Simulation summary

According to r2SCAN+U, K2NpCl6 in C2/m, monoclinic has an electric field gradient (EFG) Vzz at potassium nuclei of -0.78 ×10²¹ V/m², an EFG asymmetry parameter η at the K site of 0.36, an absolute value of eQV_zz/h at the potassium nucleus of 1.14 MHz and a highest-frequency K NQR line of 0.583 MHz.
According to DFT-r2SCAN, gamma-CuBr in F-43m has a density of states effective mass for electrons of 0.20 mₑ, a NC (300 K) of 2.2e+18 per cm³, a hole mass of 1.3 mₑ, a DOS effective mass m*_DOS (holes) of 3.4 mₑ, an effective valence band density of states (300 K) of 1.6e+20 per cm³ and a ΔE(VB1–VB2) of 0.00 eV. In experiments on it, the hole mass is 1.4 m_e.
At the DFT-r2SCAN level, LiEuGe2 in Pnma, orthorhombic shows a magnetic moment of 0.00 μ_B/atom.
According to r2SCAN+rVV10, K3Ag3Sb2 in R-3m, rhombohedral has an effective hole mass parallel to the ab plane of 1.1 mₑ and a hole effective mass along the c axis of 0.87 mₑ.